Calculated properties

Within GGA-PBEsol, Y2MgAl (P4/mmm) (on the lattice of Y2ZnAl) is found to have a resistivity times mean free path, ρλ (in the basal plane) of 21.31 10⁻¹⁶ Ω m² and a resistivity times mean free path, ρλ (along c) of 17.76 10⁻¹⁶ Ω m².